Calculated properties

α-cristobalite SiO2(101) with 4.9 F per nm², ligand transfer F* + Si(CH3)3(NMe2) → NMe2* + SiF(CH3)3, which hands NMe2 to a top Si atom (originally bonded to 3 O and 1 F), 1.63 nm² cell / r2SCAN+rVV10 (remark: not checked against measurements) / energy of adsorption before the reaction step (negative if bound): -0.58 eV / ΔE_rxn (separated reactants → separated products): -0.42 eV / energy of the adsorbed product state with respect to the separated reactants: -0.85 eV / ΔE_des of the gaseous product: 0.43 eV
dimerized Si(100)-(2×1), θ(H) = 1 ML, one H on every dimer atom, reaction Si-H* + HfCl4 → Si-HfCl3* + HCl (ligand exchange on a hydrogen-ended surface), 1.18 nm² supercell / RPBE//r2SCAN+rVV10 (remark: not checked against measurements) / energy of adsorption before reaction, with negative values for bound states: 0.52 eV / ΔE_rxn from the separated reactants to the separated products: 1.80 eV / pre-desorption reaction energy, from separated reactants to adsorbed products: 2.02 eV / energy of desorption of the gaseous product: -0.22 eV